AlB$_{4}$N$_{3}$As$_{2}$ (#8), P = 1 GPa
functional: rev-vdW-DF2
directionally averaged hole effective mass (harmonic mean): 0.415 m₀